Simulation summary

formula  system  theory  remark  C–H separation at charge state 0 [Å]  carbon–hydrogen harmonic stretching wavenumber, charge state 0 [1/cm]  anharmonic C–H stretching frequency, charge state 0 [1/cm]  harmonic C–D stretching frequency, charge state 0 [1/cm]  anharmonically corrected C-D stretch wavenumber for charge state 0 [1/cm]
C_Si–H complex near the SiO$_2$/4H-SiC(11$\bar{2}$0) interface  interface 1, depth 2.3 Å on the 4H-SiC side  DFT (r2SCAN)  one site in one model; this method missed its lab check  1.095  2879  2634  2114  1985